Task: estimate the r2SCAN result for a two-dimensional (2D) nanosheet of Al₂SSe (isotropic in-plane strain of -1%).
Answer: reciprocal of the direction-averaged inverse hole effective mass 2.547 m0, E_strain 2.101 meV/atom and mean in-plane 2D stress (positive = tensile) -1.149 N/m

Task: estimate the r2SCAN result for GeHf₂O₈Sn (space group Cmm2, no. 35) (at 4 GPa).
Answer: reciprocal of the direction-averaged inverse hole effective mass 1.827 m0

Task: estimate the r²SCAN+D3(BJ)-ATM result for AgLaOSe (space group P3m1, no. 156).
Answer: reciprocal of the direction-averaged inverse hole effective mass 0.258 m0

Task: estimate the PBEsol result for a two-dimensional (2D) nanosheet of BiSbSe₂Te.
Answer: reciprocal of the direction-averaged inverse hole effective mass 0.636 m0

Q: What does revPBE give for ClCuLaP (space group R3m, no. 160)?
A: The reciprocal of the direction-averaged inverse hole effective mass is 1.602 m0.

Q: What does PBEsol give for KSrVO4 (space group Pnma)?
A: The reciprocal of the direction-averaged inverse hole effective mass is 2.224 m0.

Task: estimate the PBE+D3(BJ) result for rhombohedral LaAlO3 (space group R-3c) (+1% biaxial strain in the (11-20) plane).
Answer: reciprocal of the direction-averaged inverse hole effective mass 1.405 m0

Q: What does LDA give for O₆SnSr₂Ti (space group Pmm2, no. 25) (remark: doubtful)?
A: The reciprocal of the direction-averaged inverse hole effective mass is 1.091 m0.

Task: estimate the GLLB-SC result for HfLi₈O₆ (space group R3̄, no. 148) ((0001)-plane biaxial strain: +2%, cell clamped out of plane).
Answer: reciprocal of the direction-averaged inverse hole effective mass 1.568 m0

Task: estimate the r2SCAN result for 8H-ZnS (space group P63mc) (+1.6% biaxial strain in the (0001) plane, other dimensions held).
Answer: reciprocal of the direction-averaged inverse hole effective mass 0.438 m0, E_strain 5.476 meV/atom and average in-plane normal stress (+ tensile, − compressive) 2.940 GPa
Measurements on unstrained ZnS (phase not stated) find a hole mass of 0.59 m_e.

Q: What does GLLB-SC give for Zn4S3Te (space group Cm) (remark: doubtful)?
A: The reciprocal of the direction-averaged inverse hole effective mass is 0.368 m0.

Task: estimate the PBEsol result for AlTaO4 (space group Cmc21) (at 6 GPa) (remark: doubtful).
Answer: reciprocal of the direction-averaged inverse hole effective mass 1.167 m0

Task: estimate the PBE result for Cd₃MgS₃Se (space group Pm, no. 6) (in the MgZn₃S₃Se lattice).
Answer: reciprocal of the direction-averaged inverse hole effective mass 0.435 m0

Task: estimate the TASK result for AsB₃Sb₂ (space group Imm2, no. 44) ((001)-plane biaxial strain: +1.5%, cell clamped out of plane).
Answer: reciprocal of the direction-averaged inverse hole effective mass 0.176 m0

Task: estimate the PBE+D3 result for LuF₃ (lutetium trifluoride) (space group P3̄c1, no. 165) (ε = +3.6% along [0001], all other strain components zero).
Answer: reciprocal of the direction-averaged inverse hole effective mass 3.207 m0

Q: What does mBJ give for InAsO₄ (indium(III) arsenate) (space group P3₁21, no. 152) (remark: doubtful)?
A: The reciprocal of the direction-averaged inverse hole effective mass is 5.091 m0.

Task: estimate the PBE+D3(BJ) result for MoSe₈W₃ (space group Pmm2, no. 25) (uniaxially strained by -3% along [010]).
Answer: reciprocal of the direction-averaged inverse hole effective mass 0.730 m0, E_strain 4.594 meV/atom and tension-positive uniaxial stress -2.576 GPa

Task: estimate the PBEsol result for InGa2AlO6 (space group R3) (+1% uniaxial strain along [1-100], other dimensions held) (remark: doubtful).
Answer: reciprocal of the direction-averaged inverse hole effective mass 1.603 m0

Task: estimate the PBEsol result for GaAlP2 (space group R3m) (at 3 GPa).
Answer: reciprocal of the direction-averaged inverse hole effective mass 0.272 m0

Q: What does PBEsol give for Ga2ScAlN4 (space group R3m)?
A: The reciprocal of the direction-averaged inverse hole effective mass is 0.680 m0.

Q: What does r2SCAN give for AlAs₃Ga₃Sb (space group Cm, no. 8) (uniaxially strained by -0.8% along [001])?
A: The reciprocal of the direction-averaged inverse hole effective mass is 0.144 m0, the E_strain is 0.584 meV/atom and the tension-positive uniaxial stress is -0.902 GPa.

Q: What does PBEsol give for Nb₂O₅ (niobia) (space group Pbam, no. 55) (ε = +1% along [010], all other strain components zero) (remark: doubtful: two programs disagree under PBEsol)?
A: The reciprocal of the direction-averaged inverse hole effective mass is 4.406 m0.

Q: What does rev-vdW-DF2 give for MoSeTe (space group P6₃mc, no. 186) (at 8 GPa)?
A: The reciprocal of the direction-averaged inverse hole effective mass is 0.953 m0.

Q: What does BLYP give for HfGeO₄ (hafnium germanate) (space group P4̄m2, no. 115) (remark: doubtful)?
A: The reciprocal of the direction-averaged inverse hole effective mass is 1.558 m0.